Calculated properties

aqueous conversion of [Zr(C3H2O4)2(H2O)4] (square antiprismatic, singlet, ligand bound by 4 carboxyl O) to [Zr(C3H2O4)(C3H3O4)(OH)(H2O)3] (pentagonal bipyramidal, singlet, ligand bound by 3 carboxyl O, protonated at carboxyl O), balanced by liquid water; ligand, in any protonation state: malonate by ωB97M-V/SMD//B3LYP-D4 with no outer waters (remark: not checked against measurements) => standard Gibbs energy difference (products − reactants) at 25 °C 11.3 kJ/mol
the aqueous conversion of [Bi(NH3)6(H2O)2]³⁺ (dodecahedral, singlet) to [Bi(NH3)6(H2O)]³⁺ (capped trigonal prismatic, singlet), balanced by liquid water by ωB97M-V/SMD//B3LYP-D4 with 12 explicit outer waters and a learned potential's vibrations (remark: not checked against measurements; unsure by about 10 kJ/mol) => standard Gibbs energy difference (products − reactants) at 25 °C 17.0 kJ/mol